Calculated properties

AlB2P3 (Cmcm), at 3 GPa; PBE+D2; computed bandgap 0.00 eV
sphalerite (zinc sulphide); DFT-HSE06; computed bandgap 3.42 eV; vs experiment: band gap = 3.68 eV (cubic, 298 K)
SnGe<sub>2</sub>O<sub>6</sub> (C222); HSE03; computed bandgap 4.12 eV
anatase titania; PBE0; computed bandgap 4.42 eV; vs experiment: band gap = 3.2 eV (anatase, bulk)
TaSbO<sub>5</sub> (I4mm); DFT-r2SCAN; computed bandgap 2.51 eV
AuMg<sub>3</sub> (P6<sub>3</sub>/mmc), lattice parameters set to AuHg<sub>3</sub> values; PBE+D4; computed bandgap 0.00 eV
Ti4PtSi3 (Pm); MS2; computed bandgap 0.00 eV
Ti<sub>2</sub>P<sub>2</sub>As<sub>3</sub>I<sub>3</sub> (Cm), +3% strain along the [010] axis, no transverse cell relaxation; DFT-PBE; computed bandgap 0.00 eV
LiCaHGeO<sub>4</sub> (P2<sub>1</sub>), lattice parameters set to LiCaHSiO<sub>4</sub> values; PBE0@PBE; computed bandgap 6.84 eV
InCoF4 (P-43m); LAK; computed bandgap 0.00 eV
PtRu<sub>5</sub> (Pmmm); DFT-PBE; computed bandgap 0.00 eV
Zr3Sc (Pm-3m); DFT-r2SCAN; computed bandgap 0.00 eV